Computed values

Compound, Space group, System, Functional, Remark, Result
"(0001) surface of fluorinated α-Al₂O₃, 15.3 F atoms/nm²", -, "ligand transfer F* + Al(CH3)3 → CH3* + AlF(CH3)2, which hands CH3 to a top Al atom (originally bonded to 3 O and 3 F; already with 1 CH3 in place of as many F), 1.37 nm² cell", r2SCAN+rVV10, not checked against measurements; a surface atom is also pulled from its site; other bonds change too, "reaction energy from the separated reactants to the adsorbed products, before desorption 0.28 eV"
elementary step *H₂O₂ → 2 *OH on Rh(111) in the presence of 9.9 preadsorbed CO species per nm², -, 1.01 nm² cell, harmonic transition-state theory on RPBE//rev-vdW-DF2, any barrier to entering the layer is left out, "log10(reaction probability per collision from the gas) at 300 °C, site blocking by the layer ignored -10.5"
GaN(0001)–Al₂O₃ interface structure, -, Ga atom (bonded to 2 O at 1.90 to 2.04 Å and 2 N at 1.92 to 1.93 Å; bonded to the added O; 0.8 Å into the GaN from the interface at the Ga face (0001) of GaN) at an N vacancy with added O (charge +1; 1.5 Å into the GaN from the interface at the Ga face (0001) of GaN) in a stack, HSE06 ΔSCF, atoms' shifts narrowly missed their lab check; one small model of the interface; the glass has partly ordered, shift in the gallium 2p core-electron binding energy from its mean inside the pristine GaN 1.39 eV
amorphous In-Ga-Zn oxide (In:Ga:Zn = 1:2:1), -, "Ga atom (bonded to 4 O at 1.82 to 1.92 Å), defect-free, quenched sample 5", r²SCAN, such values missed their lab check; a learned potential made the glass, quadrupole interaction constant C_Q of the ⁷¹Ga nucleus 22.5 MHz; EFG asymmetry parameter η 0.40
vanadium on Mo's site beside O on Te's site in free-standing monolayer 2H-MoTe2, -, -, HSE, "may be a broken-symmetry spin state; such sites, shapes and spins missed their lab check", total magnetic moment (spin only) in charge state +1 2 Bohr magnetons; total magnetic moment (spin only) in charge state -1 0.0 Bohr magnetons; total magnetic moment (spin only) in charge state -2 1 Bohr magnetons
one Cl atom on free-standing single-layer 1H-WSe₂ with an opposite-face Se divacancy of minimal separation, -, where it lands, r2SCAN+rVV10, -, "ω_max of the guest (harmonic, fixed sheet) 283 1/cm; 2nd largest harmonic wavenumber from the guest-only partial Hessian (sheet frozen) 275 1/cm; harmonic frequency of the adsorbate's 3rd highest mode (substrate held fixed) 274 1/cm"
cyclopentadienyl adsorbates on the Si/Ti-terminated Ti₅Si₃(0001) surface, -, 1.44 nm² cell, rev-vdW-DF2, not checked against measurements, "average formation energy per adsorbate at a coverage of 2.1 nm⁻², relative to gas-phase CH₄ and H₂ 3.87 eV; average formation energy per adsorbate at a coverage of 3.5 nm⁻², relative to gas-phase CH₄ and H₂ 4.80 eV; average formation energy per adsorbate at a coverage of 4.2 nm⁻², relative to gas-phase CH₄ and H₂ 5.05 eV"
Pca2_1 ZrO₂ (111) slab in vacuum (6 cation layers), -, "polar axis c, with 1 × (OH⁻ added on the positive face and H⁺ added on the negative face), doped with 1 Sr for Zr and 1 O vacancy per 46 Å² cell, dopants in the outermost cation layer at the polarization's positive face", LDA on r2SCAN+rVV10 geometries, the same calculation in r2SCAN+rVV10 missed its lab check; includes a lasting rearrangement of the host; the doped film is only metastable with the dopants in the middle, "strontium segregation energy relative to the mid-slab position, negative values favorable -2.937 eV per Sr"
amorphous In-Ga-Zn-O (In:Ga:Zn = 2:2:1), -, hydroxyl's O at interstitial H (charge +1), r2SCAN with half a core hole, such values missed their lab check; a learned potential made the glass; some sites include a lasting rearrangement of the glass, "O K-edge absorption centroid shift relative to the same atom without the defect, averaged over the 3 sites coordinated by 2 In and 1 Ga 1.21 eV; O K-edge absorption centroid shift relative to the same atom without the defect, averaged over the 4 sites coordinated by 2 In and 1 Zn 1.44 eV; O K-edge NEXAFS centroid shift from the defect-free reference at the same atom, averaged over 4 sites with 3 In nearest neighbors 1.50 eV; O K-edge absorption centroid shift relative to the same atom without the defect, averaged over the 5 sites coordinated by 1 In and 1 Ga 1.43 eV; average defect-induced shift in the spectral centroid of the O K edge, same atom with and without the defect, for the 4 absorbing sites bonded to 1 In, 1 Ga and 1 Zn 1.20 eV; O K-edge absorption centroid shift relative to the same atom without the defect, averaged over the 3 sites coordinated by 1 In and 1 Zn 1.33 eV"
single In atom adsorbed on Re(0001), -, -, RPBE, the same calculation in r2SCAN+rVV10 missed its lab check on metal adatoms, Eb of the adatom relative to the free atom (negative = bound) -2.562 eV
Be-doped orthorhombic Pbcn HfO₂ with 3.12% of cation sites doped and charge-compensating O vacancies on 1.56% of O sites, -, "clamped to the polar phase's (001) plane at -2% biaxial strain, in its own lowest orientation, one quasi-random Hf31BeO63 cell", r2SCAN+rVV10, -, "mean Be charge state from Bader partitioning, positive for electron loss 1.76 e; mean Hf charge state from Bader partitioning, positive for electron loss 2.73 e; mean O charge state from Bader partitioning, positive for electron loss -1.37 e"
trinickel aluminide (Ni₃Al), "Pm-3m, no. 221", "interstitial phosphorus (Pᵢ), most stable site, P next to 6 Ni", r²SCAN, "run without spin, though r2SCAN would give the crystal moments", shortest P-Ni interatomic distance 2.02 Å; P offset from the nearest ideal Ni position 1.76 Å